Task: estimate the r2SCAN+rVV10 with HSE06 band edges result for P63/mmc Re(0001) on Pna21 LiB3O5(100), fit 2 (remark: this method failed a lab check: a barrier's change between two metals on one substrate).
Answer: n-type Schottky barrier height 3.81 eV and p-type Schottky barrier height 4.61 eV

Task: estimate the r2SCAN+rVV10 with HSE06 band edges result for Pm-3m Ti3InN(100) on F-43m AlAs(110) (remark: this method failed a lab check: a barrier's change between two metals on one substrate).
Answer: n-type Schottky barrier height 0.859 eV and p-type Schottky barrier height 1.12 eV

Task: estimate the r2SCAN+rVV10 with HSE06 band edges result for face-centered cubic Rh (100) on top of cubic C (100) (remark: this method failed a lab check: a barrier's change between two metals on one substrate).
Answer: n-type Schottky barrier height 4.14 eV and p-type Schottky barrier height 1.17 eV

Q: What does r2SCAN+rVV10 with HSE06 band edges give for single-layer HfS2 on a Pt (100) electrode (remark: the sheet didn't stay whole; this method failed a lab check: a barrier's change between two contacts, against spectra)?
A: The n-type Schottky barrier height is 0.726 eV and the p-type Schottky barrier height is 1.33 eV.

Q: What does r2SCAN+rVV10 with HSE06 band edges give for orthorhombic Ni2Si (001) on top of B3 AlSb (110) (remark: this method failed a lab check: a barrier's change between two metals on one substrate)?
A: The n-type Schottky barrier height is 0.865 eV and the p-type Schottky barrier height is 0.689 eV.

Q: What does r2SCAN+rVV10 with HSE06 band edges give for face-centered cubic Rh (111) on top of trigonal CaMg2Bi2 (0001) (remark: this method failed a lab check: a barrier's change between two metals on one substrate)?
A: The n-type Schottky barrier height is 0.337 eV.

Q: What does r2SCAN+rVV10 with HSE06 band edges give for body-centered cubic Nb (110) on top of SiC (110) (F-43m) (remark: this method failed a lab check: a barrier's change between two metals on one substrate)?
A: The n-type Schottky barrier height is 0.551 eV and the p-type Schottky barrier height is 1.67 eV.

Task: estimate the r2SCAN+rVV10 with HSE06 band edges result for body-centered cubic Ta (110) on top of orthorhombic GeS (100) (remark: this method failed a lab check: a barrier's change between two metals on one substrate).
Answer: n-type Schottky barrier height 1.61 eV and p-type Schottky barrier height 0.0788 eV

Q: What does r2SCAN+rVV10 with HSE06 band edges give for rutile-type IrO2 (110) on top of tetragonal K2HgO2 (001) (remark: this method failed a lab check: a barrier's change between two metals on one substrate)?
A: The n-type Schottky barrier height is 2.53 eV and the p-type Schottky barrier height is 0.760 eV.

Q: What does r2SCAN+rVV10 with HSE06 band edges give for orthorhombic SrSn (010) on top of monoclinic Bi2Se3O10 (100), coincidence cell 2 (remark: this method failed a lab check: a barrier's change between two metals on one substrate)?
A: The n-type Schottky barrier height is 0.773 eV and the p-type Schottky barrier height is 3.92 eV.

Task: estimate the r2SCAN with HSE06 band edges result for Au on a ZnSe (001) substrate (remark: this method failed a lab check: a barrier's change between two contacts on one III–V crystal; this method failed a lab check: a barrier's change between two nitrides or other such compounds on Si or Ge).
Answer: n-type Schottky barrier height 1.17 eV and p-type Schottky barrier height 1.12 eV
In experiments on Au on ZnSe, the Schottky barrier for electrons is 1.36 eV (298 K, vacuum-cleaved surface, photoresponse) and the Schottky barrier for holes is 1.34 eV (interface Fermi level above valence-band maximum).

Task: estimate the r2SCAN+rVV10 with HSE06 band edges result for cubic CoAl (110) on top of orthorhombic AlGaN2 (100) [wurtzite (11-20)] (remark: this method failed a lab check: a barrier's change between two metals on one substrate).
Answer: n-type Schottky barrier height 1.85 eV and p-type Schottky barrier height 2.54 eV

Q: What does r2SCAN with HSE06 band edges give for W on an InGaP2 (001) substrate (remark: this method failed a lab check: a barrier's change between two contacts on one III–V crystal; this method failed a lab check: a barrier's change between two nitrides or other such compounds on Si or Ge)?
A: The n-type Schottky barrier height is 0.812 eV and the p-type Schottky barrier height is 0.922 eV.

Q: What does r2SCAN+rVV10 with HSE06 band edges give for trigonal SiTe2 (01-11) on top of orthorhombic CdP2 (100) (remark: this method failed a lab check: a barrier's change between two metals on one substrate)?
A: The n-type Schottky barrier height is 1.75 eV and the p-type Schottky barrier height is 0.369 eV.

Task: estimate the r2SCAN+rVV10 with HSE06 band edges result for hexagonal Hf (0001) on top of hexagonal Si3N4 (10-10), coincidence cell 2 (remark: this method failed a lab check: a barrier's change between two metals on one substrate).
Answer: n-type Schottky barrier height 2.93 eV and p-type Schottky barrier height 2.86 eV

Q: What does r2SCAN+rVV10 with HSE06 band edges give for single-layer MoSe2 on a 1T-TaS2 electrode (remark: this method failed a lab check: a barrier's change between two contacts, against spectra)?
A: The n-type Schottky barrier height is 1.23 eV and the p-type Schottky barrier height is 0.573 eV.

Q: What does r2SCAN+rVV10 with HSE06 band edges give for Fm-3m Ir2P(111) on Fm-3m BaSe(100) (remark: this method failed a lab check: a barrier's change between two metals on one substrate)?
A: The n-type Schottky barrier height is 1.00 eV and the p-type Schottky barrier height is 1.66 eV.

Task: estimate the r2SCAN+rVV10 with HSE06 band edges result for face-centered cubic Rh (100) on top of tetragonal CaMoO4 (001) (remark: this method failed a lab check: a barrier's change between two metals on one substrate).
Answer: n-type Schottky barrier height 0.912 eV and p-type Schottky barrier height 3.91 eV

Q: What does r2SCAN+rVV10 with HSE06 band edges give for Fm-3m Pd(100) on Fd-3m Si(100) (remark: this method failed a lab check: a barrier's change between two metals on one substrate)?
A: The n-type Schottky barrier height is 0.686 eV and the p-type Schottky barrier height is 0.430 eV.
Experimentally, Pd on Si has a Schottky barrier for electrons of 0.71 eV ((100) face, n-type) and a Schottky barrier for holes of 0.38 eV (p-type).

Q: What does r2SCAN+rVV10 with HSE06 band edges give for the Au (111)/MoO3 (100) (molybdite structure) interface?
A: The n-type Schottky barrier height is 0.411 eV.

Q: What does r2SCAN+rVV10 with HSE06 band edges give for hexagonal Hf (0001) on top of trigonal La2O2S (0001), coincidence cell 2 (remark: this method failed a lab check: a barrier's change between two metals on one substrate)?
A: The n-type Schottky barrier height is 0.687 eV and the p-type Schottky barrier height is 3.40 eV.

Task: estimate the r2SCAN+rVV10 with HSE06 band edges result for monoclinic NbSb2 (20-1) on top of tetragonal CaMoO4 (001) (remark: this method failed a lab check: a barrier's change between two metals on one substrate).
Answer: n-type Schottky barrier height 0.695 eV and p-type Schottky barrier height 4.12 eV

Task: estimate the r2SCAN+rVV10 with HSE06 band edges result for the In (101)/HfSiO4 (100) (zircon structure) interface.
Answer: n-type Schottky barrier height 2.23 eV

Q: What does r2SCAN+rVV10 with HSE06 band edges give for the Ni (111)/AlF3 (01−12) (rhombohedral trifluoride structure) interface?
A: The n-type Schottky barrier height is 2.25 eV.

Task: estimate the r2SCAN+rVV10 with HSE06 band edges result for A15 W (100) on top of hexagonal AlN (10-10) (remark: this method failed a lab check: a barrier's change between two metals on one substrate).
Answer: n-type Schottky barrier height 2.51 eV and p-type Schottky barrier height 3.13 eV

Q: What does r2SCAN+rVV10 with HSE06 band edges give for hexagonal NbSe2 (0001) on top of orthorhombic RuSb2 (010), coincidence cell 3 (remark: this method failed a lab check: a barrier's change between two metals on one substrate)?
A: The n-type Schottky barrier height is -0.123 eV and the p-type Schottky barrier height is 0.645 eV.

Task: estimate the r2SCAN+rVV10 with HSE06 band edges result for hexagonal YGa2 (0001) on top of monoclinic V2O5 (001) (remark: this method failed a lab check: a barrier's change between two metals on one substrate).
Answer: n-type Schottky barrier height 0.250 eV and p-type Schottky barrier height 2.58 eV

Q: What does r2SCAN+rVV10 with HSE06 band edges give for hexagonal Mo2GaC (0001) on top of cubic CoCr2O4 (111) (remark: this method failed a lab check: a barrier's change between two metals on one substrate)?
A: The n-type Schottky barrier height is 1.77 eV and the p-type Schottky barrier height is 2.08 eV.

Q: What does r2SCAN+rVV10 with HSE06 band edges give for orthorhombic YSi (111) on top of tetragonal ZnF2 (110) (remark: this method failed a lab check: a barrier's change between two metals on one substrate)?
A: The n-type Schottky barrier height is 0.306 eV and the p-type Schottky barrier height is 5.85 eV.

Task: estimate the r2SCAN+rVV10 with HSE06 band edges result for tetragonal CoPt (001) on top of cubic GaSb (100) (remark: this method failed a lab check: a barrier's change between two metals on one substrate).
Answer: n-type Schottky barrier height 0.641 eV and p-type Schottky barrier height -0.0268 eV

Q: What does r2SCAN+rVV10 with HSE06 band edges give for fcc Cu (100) on top of tetragonal PrOI (001) (remark: this method failed a lab check: a barrier's change between two metals on one substrate; 4f levels left out)?
A: The n-type Schottky barrier height is 1.16 eV and the p-type Schottky barrier height is 3.16 eV.

Q: What does r2SCAN+rVV10 with HSE06 band edges give for full-Heusler Co2MnGe (110) on top of β-ZrMo2O8 (001) (remark: this method failed a lab check: a barrier's change between two metals on one substrate)?
A: The n-type Schottky barrier height is 0.646 eV and the p-type Schottky barrier height is 3.68 eV.